First-principles data

At the DFT (r2SCAN) level, Na2CdSiO4 (Pc) shows a volume of 13.8 Å³ per atom.
At the r2SCAN+U level, Pb4BiFeTi4O15 (Cmm2) shows a computed band gap of 2.40 eV.